- TaPt₂ (space group No. 139): r²SCAN bulk modulus K 271 GPa